Computed values

PtZr2S3Te3 (Cm) was studied in r²SCAN+D3(BJ), where its crystal density equals 6.293 g/cc, its average nearest-neighbor distance equals 2.584 Å, its a-axis lattice constant equals 18.82 Å, its b-axis lattice constant equals 3.798 Å, its lattice constant c equals 6.358 Å and its angle between the a and c axes of the conventional cell equals 96.03 deg.